With GGA-PBEsol, we obtain for Sc3Ru2Cu [#123] a V/N of 16.1 Å^3/atom.
With MACE-MPA-0 (machine-learned potential), we obtain for Hf2AlB6 [#191] a lowest ω_opt(Γ) (< 0 if imaginary) of 102.7 cm-1.
Calculations on W2IrNi [#47] (fixed W2IrPt cell) with WC yield a mean density of states in a window of roughly ±0.2 eV centred on E_F of 0.800 states/eV per atom and a mean Fermi velocity ⟨v_F⟩ of 3.449 10⁵ m/s.
With GGA-PBEsol, we obtain for BaSrF2 [#12] a V/N of 27.5 Å^3/atom.
With r²SCAN, we obtain for Ca2SnSiAs4 [#82] an E_f of -0.65 eV atom⁻¹.
Calculations on Zn8Se3Te5 [#156] with GGA-PBEsol yield a V/N of 25.8 Å^3/atom.
Calculations on SiGe [Pmma] (+3% biaxial strain in the (010) plane) with HSE yield a calculated band-gap energy of 0.54 eV. In experiments on Si0.5Ge0.5 (alloy, amorphous), the optical gap is 1.45 eV (film, hydrogenated a-Si,Ge:H, about 50 at.% Ge, glow discharge, Tauc plot).
With GGA-PBEsol, we obtain for ScHfP2 [#123] a mean density of states in a window of roughly ±0.2 eV centred on E_F of 0.327 states/eV per atom, a mean Fermi velocity ⟨v_F⟩ of 7.473 10⁵ m/s, an isotropic shear modulus μ (Hill approximation) of 80.52 GPa, a VRH-averaged elastic modulus E of 200.3 GPa, a C11 of 229.8 GPa and a C12 of 120.2 GPa.
With evGW@r²SCAN, we obtain for ScCd3AlO6 [R3m] (at 4 GPa) a calculated minimum direct band gap of 2.464 eV.
Calculations on TaZnGaSi [#119] with r²SCAN yield a mean density of states in a window of roughly ±0.2 eV centred on E_F of 0.374 states/eV per atom, a mean Fermi velocity ⟨v_F⟩ of 4.643 10⁵ m/s, a direction-averaged Drude plasma frequency of 4.307 eV, an ω_p (basal plane) of 4.546 eV, a ħω_p,c of 3.782 eV and a bulk resistivity × MFP, directional mean of 15.31 10⁻¹⁶ Ω m².
Calculations on RuIr7 [Fm-3m] with PET-OMAD-S (machine-learned potential) yield a longitudinal acoustic velocity (polycrystalline average) of 5.836 km s⁻¹, a polycrystalline shear wave velocity of 3.494 km s⁻¹ and a Θ_D (elastic) of 478.2 K.
With r²SCAN, we obtain for CsKPdO2 [#12] (fixed KRbPdO2 cell) a calculated minimum direct band gap of 1.813 eV.
With HSE, we obtain for HfCuGeSi [#129] a C33 of 197.2 GPa, a C44 of 105.9 GPa, a Voigt-Reuss-Hill Poisson ratio ν_VRH of 0.234, a longitudinal acoustic velocity (polycrystalline average) of 5.245 km s⁻¹, a polycrystalline shear wave velocity of 3.091 km s⁻¹ and a Θ_D (elastic) of 407.1 K.
With r²SCAN, we obtain for Mg3CdTe4 [#215] (remark: without LO-TO splitting) a top zone-centre optical mode of 270 cm-1.
Calculations on SnSi7 [R3] with r²SCAN yield a V/N of 19.7 Å^3/atom.
Calculations on CuGaSTe [#164] with HISS+SOC yield a calculated band-gap energy of 0.00 eV.